Q: What does TPSS give for NaBrF₂ (P6₃/mmc) (P = 12 GPa)?
A: The calculated energy gap is 1.18 eV.